With phonons at Γ and the response to a field (r²SCAN), we obtain for BiLiTe2 (R-3m) (temperature: 300, bands: hse06, carriers: holes, doping: 19) a static permittivity, as AMSET was given it of 158.6 and a polar phonon's effective energy of 22 meV.
Calculations on α-CdP2 with phonons at Γ and the response to a field (r²SCAN) yield a static permittivity, as AMSET was given it of 10.6 and a polar phonon's effective energy of 24 meV.
Calculations on In2GaAlSiTe4 (P1) (temperature: 600, bands: hse06, carriers: holes, doping: 19) with phonons at Γ and the response to a field (r²SCAN+rVV10) yield a static permittivity, as AMSET was given it of 12.1 and a polar phonon's effective energy of 22 meV.
Calculations on ZnLa2BaS5 (I4/mcm) with phonons at Γ and the response to a field (r²SCAN) yield a static permittivity, as AMSET was given it of 21.0 and a polar phonon's effective energy of 31 meV.
With phonons at Γ and the response to a field (r²SCAN+rVV10), we obtain for Sn3Te2Se (Pnma) (temperature: 900, bands: hse06, carriers: holes, doping: 19) a static permittivity, as AMSET was given it of 36.3 and a polar phonon's effective energy of 17 meV.
Calculations on Ga2Te5 (Cmc2_1) with phonons at Γ and the response to a field (r²SCAN+rVV10) yield a static permittivity, as AMSET was given it of 37.8 and a polar phonon's effective energy of 17 meV.
With phonons at Γ and the response to a field (r²SCAN+rVV10), we obtain for SnCu2BaTe2Se2 (P3_121) (temperature: 600, bands: hse06, carriers: electrons, doping: 19) a static permittivity, as AMSET was given it of 14.4 and a polar phonon's effective energy of 16 meV.
Calculations on TlLaSe2 (R-3m) (temperature: 600, bands: hse06, carriers: holes, doping: 19) with phonons at Γ and the response to a field (r²SCAN+rVV10) yield a static permittivity, as AMSET was given it of 19.6 and a polar phonon's effective energy of 19 meV.
With phonons at Γ and the response to a field (r²SCAN+rVV10), we obtain for MgPo (P6_3/mmc) (temperature: 900, bands: hse06, carriers: electrons, doping: 19) a static permittivity, as AMSET was given it of 24.4 and a polar phonon's effective energy of 27 meV.
Calculations on Cu2SiTe3 (Cmc2_1) (temperature: 900, bands: hse06, carriers: holes, doping: 19) with phonons at Γ and the response to a field (r²SCAN) yield a static permittivity, as AMSET was given it of 13.7 and a polar phonon's effective energy of 30 meV.
With phonons at Γ and the response to a field (r²SCAN), we obtain for Cu2BaO4 (I4_1/a) (temperature: 900, bands: hse06, carriers: electrons, doping: 19) a static permittivity, as AMSET was given it of 12.7 and a polar phonon's effective energy of 30 meV.
Calculations on Nb3Cu7Cs2Te12 (Imm2) (temperature: 300, bands: hse06, carriers: electrons, doping: 19) with phonons at Γ and the response to a field (r²SCAN) yield a static permittivity, as AMSET was given it of 9.0 and a polar phonon's effective energy of 8 meV.
Calculations on BaLi2SiSe4 (I-42m) (temperature: 300, bands: hse06, carriers: holes, doping: 19) with phonons at Γ and the response to a field (r²SCAN+rVV10) yield a static permittivity, as AMSET was given it of 8.7 and a polar phonon's effective energy of 28 meV.
Calculations on MoW3Hg2Se8 (P-3m1) (temperature: 600, carriers: electrons, doping: 19) with phonons at Γ and the response to a field (r²SCAN+rVV10) yield a static permittivity, as AMSET was given it of 13.8 and a polar phonon's effective energy of 20 meV.
Calculations on Co2ZnSe4 (Fd-3m) (temperature: 600, bands: hse06, carriers: electrons, doping: 19) with phonons at Γ and the response to a field (r²SCAN+rVV10) yield a static permittivity, as AMSET was given it of 15.4 and a polar phonon's effective energy of 20 meV.
With phonons at Γ and the response to a field (r²SCAN+rVV10), we obtain for high-pressure δ-V2O5 (temperature: 900, bands: hse06, carriers: electrons, doping: 19) a static permittivity, as AMSET was given it of 83.6 and a polar phonon's effective energy of 78 meV.
Calculations on Zn2CdSb3 (P2_1/c) (temperature: 600, bands: hse06, carriers: holes, doping: 19) with phonons at Γ and the response to a field (r²SCAN) yield a static permittivity, as AMSET was given it of 26.5 and a polar phonon's effective energy of 14 meV.
Calculations on Sn3Co4YSb9 (R3) (temperature: 300, bands: hse06, carriers: electrons, doping: 19) with phonons at Γ and the response to a field (r²SCAN+rVV10) yield a static permittivity, as AMSET was given it of 94.9 and a polar phonon's effective energy of 11 meV.
With phonons at Γ and the response to a field (r²SCAN+rVV10), we obtain for Nb3Bi2Te5 (R3m) a static permittivity, as AMSET was given it of 27.7 and a polar phonon's effective energy of 19 meV.
Calculations on InNaSb3As (Pnma) (temperature: 600, bands: hse06, carriers: electrons, doping: 19) with phonons at Γ and the response to a field (r²SCAN) yield a static permittivity, as AMSET was given it of 17.8 and a polar phonon's effective energy of 13 meV.
Calculations on TaAuCu2Te4 (P-42m) (temperature: 900, bands: hse06, carriers: electrons, doping: 19) with phonons at Γ and the response to a field (r²SCAN+rVV10) yield a static permittivity, as AMSET was given it of 9.7 and a polar phonon's effective energy of 13 meV.
With phonons at Γ and the response to a field (r²SCAN), we obtain for Zn2HgS3 (Fdd2) a static permittivity, as AMSET was given it of 11.7 and a polar phonon's effective energy of 28 meV.
With phonons at Γ and the response to a field (r²SCAN+rVV10), we obtain for MoTeSe (P-3m1) (temperature: 900, bands: hse06, carriers: electrons, doping: 19) a static permittivity, as AMSET was given it of 15.2 and a polar phonon's effective energy of 30 meV.
With phonons at Γ and the response to a field (r²SCAN), we obtain for SnAgCu3P10 (R3m) (temperature: 600, bands: hse06, carriers: electrons, doping: 19) a static permittivity, as AMSET was given it of 14.6 and a polar phonon's effective energy of 11 meV.
Calculations on Bi2Mg2Li4KSb (R3m) (temperature: 600, bands: hse06, carriers: electrons, doping: 19) with phonons at Γ and the response to a field (r²SCAN+rVV10) yield a static permittivity, as AMSET was given it of 17.1 and a polar phonon's effective energy of 24 meV.
Calculations on PdNi3Tl4O14 (R-3m) (temperature: 900, bands: hse06, carriers: electrons, doping: 19) with phonons at Γ and the response to a field (r²SCAN+U) yield a static permittivity, as AMSET was given it of 20.3 and a polar phonon's effective energy of 30 meV.
With phonons at Γ and the response to a field (r²SCAN+rVV10), we obtain for α-GeTe (R3m) a static permittivity, as AMSET was given it of 81.5 and a polar phonon's effective energy of 20 meV.
Calculations on Be3MgTe4 (Pm) (temperature: 300, carriers: holes, doping: 19) with phonons at Γ and the response to a field (r²SCAN+rVV10) yield a static permittivity, as AMSET was given it of 8.2 and a polar phonon's effective energy of 45 meV.
Calculations on GeSiTe3 (C2) (temperature: 600, bands: hse06, carriers: electrons, doping: 19) with phonons at Γ and the response to a field (r²SCAN+rVV10) yield a static permittivity, as AMSET was given it of 10.5 and a polar phonon's effective energy of 18 meV.
Calculations on Sn3RbSb3 (Cmc2_1) with phonons at Γ and the response to a field (r²SCAN) yield a static permittivity, as AMSET was given it of 14.8 and a polar phonon's effective energy of 9 meV.
With phonons at Γ and the response to a field (r²SCAN+rVV10), we obtain for SnZn2SiAs4 (I-42m) (temperature: 900, bands: hse06, carriers: electrons, doping: 19) a static permittivity, as AMSET was given it of 14.6 and a polar phonon's effective energy of 30 meV.
Calculations on Y3Au3Sb4 (I-43d) (temperature: 600, carriers: holes, doping: 19) with phonons at Γ and the response to a field (r²SCAN+rVV10) yield a static permittivity, as AMSET was given it of 29.7 and a polar phonon's effective energy of 15 meV.